First-principles data

Calculations on Pd2 supported on 4H-SiC(0001) with one H bonded to every surface Si atom (most stable structure found, including reactions with the surface) with r2SCAN+rVV10 (remark: this method missed its lab check; it reacts with the surface, and a lower structure may well be missing) yield an average adatom–adatom binding energy per atom of the cluster, isolated-adatom reference (positive = attractive) of 0.52 eV and an average energy per atom needed to remove all atoms of the cluster from the surface to vacuum as free atoms of 3.24 eV.